Simulation summary

Within vdW-DF3-opt2, the (0001) surface of Ta2Nb5 in R-3m (6.6 Å film) is found to have a work function Φ of 3.98 eV.
the AlGa2Ni4Y (10-10) surface in R-3m, #166 (4.6 Å thin film) was studied in GGA-PBEsol, where its work function Φ equals 4.14 eV.
the Mo2Ta5 (0001) surface in R-3m, #166 (13.0 Å thin film) was studied in TM, where its work function Φ equals 3.74 eV.
Within HSEsol, the GaPtV (110) surface in I4mm, #107 (3.9 Å thin film) is found to have a work function Φ of 4.70 eV.